Calculations on hexagonal Co6TiGe6 (P6/mmm, No. 191) with DFT (PBE) yield an electronic DOS in a window of about ±0.4 eV centered on the Fermi energy of 0.819 states/eV per atom.

Calculations on a neutral Hf-on-Zr antisite in monoclinic hafnium zirconate (HfZrO4) (P21, No. 4) (cell size N_atoms = 24) with DFT (PBEsol) yield a calculated widest gap in the density of states around E_F of 4.030 eV and a calculated HOMO-LUMO gap of 4.030 eV.

With DFT (PBE), we obtain for the (100) orthorhombic AlGa2NP2 surface (Imm2, No. 44) (3.6 Å thick layer) an ionization potential (IP) of 5.2 eV.

Calculations on a 2D slab of Sn2Hf2Se3STe4 with DFT (PBE) yield an electronic DOS in a window of about ±0.4 eV centered on the Fermi energy of 0.264 states/eV per atom and a mixing energy relative to isostructural HfSnSe2Te2 and HfSnS2Te2 sheets of -1.439 meV per atom.